Compound & Symmetry & Case & Theory & Remark & Surface energy per unit area [J m⁻²] \\
\hline
intermetallic RhPb & P6/mmm & (10-12) surface & r2SCAN+rVV10 & - & 1.3 \\
intermetallic NaCa$_{2}$Mg$_{8}$Rh$_{4}$ & I4/mmm & (1 1 4) surface & r2SCAN & - & 0.9 \\
thallium copper scandium sulfide (Tl$_{4}$Cu$_{5}$Sc$_{9}$S$_{18}$) & P31m & (2-1-16) surface & r2SCAN+rVV10 & may be polar & 0.7 \\
potassium nickel chromium sulfide (KNiCr$_{4}$S$_{8}$) & C2/m & (1 0 0) surface & r2SCAN & - & 0.6 \\
thallium protactinium oxide (TlPaO$_{3}$) & Pm-3m & (2 1 0) surface & r2SCAN+rVV10 & - & 1.2 \\
intermetallic SrPt$_{3}$Al$_{2}$ & P6/mmm & (30-31) surface & r2SCAN & - & 1.4 \\
TaHfSc$_2$NaN$_5$ & Cm & (101) facet & r2SCAN & - & 1.2 \\
BiCu$_{16}$Zn$_{7}$AlSi$_{7}$Te$_{32}$ & Cm & (1 1 1) surface & r2SCAN & - & 0.3 \\
Lu$_{2}$O$_{2}$(CO$_{3}$) (lutetium oxycarbonate) & C2/c & (1 0 -1) surface & r2SCAN & - & 1.2 \\
lithium zinc nitride (Li$_{17}$Zn$_{15}$N$_{16}$) & Cmm2 & (0 4 1) surface & r2SCAN & - & 1.1 \\
potassium lithium gadolinium hydride (K$_{2}$LiGdH$_{6}$) & Fm-3m & (1 1 0) surface & r2SCAN+rVV10 & - & 0.3 \\
potassium indium vanadium nitride (KIn$_{2}$VN$_{4}$) & P3$_{1}$21 & (10-11) surface & r2SCAN & may be polar & 1.1 \\
scandium rhenium boride (Sc$_{2}$ReB$_{3}$) & Cmcm & (0 1 0) surface & r2SCAN & - & 1.5 \\
PdAs$_{2}$ (palladium diarsenide) & Pnnm & (0 1 0) surface & r2SCAN+rVV10 & - & 1.2 \\
Pd2RhTe2Se & Pnma & (001) surface & PBEsol & - & 0.6 \\
PdHfTi2S6 & P312 & (10-12) surface & r2SCAN & - & 0.5 \\
Hg$_{10}$TiGe$_{4}$Te$_{20}$ & I-4 & (0 0 1) surface & r2SCAN+rVV10 & may be polar & 0.5 \\
tantalum molybdenum boride (TaMoB$_{3}$) & Cmcm & (1 0 1) surface & r2SCAN & - & 2.4 \\
iron chromium oxide (Fe$_{2}$Cr$_{4}$O$_{15}$) & C2 & (3 1 0) surface & r2SCAN+U+rVV10 & perhaps lowered by a distortion & 0.5 \\
sodium tungsten nitride (Na$_{6}$WN$_{4}$) & P4$_{2}$/nmc & (0 0 1) surface & r2SCAN & - & 0.8 \\
barium lead hafnium oxide (BaPbHf$_{2}$O$_{6}$) & R3 & (01-15) surface & r2SCAN & - & 1.3 \\
GeAs (germanium arsenide) & C2/m & (4 0 1) surface & r2SCAN & may be polar & 0.1 \\
intermetallic Nb$_{10}$ZnAl$_{4}$ & I4/m & (1 2 3) surface & r2SCAN & - & 1.9 \\
Cs$_{3}$W$_{2}$Si$_{2}$N$_{8}$ & Pmm2 & (1 0 0) surface & r2SCAN & - & 0.7 \\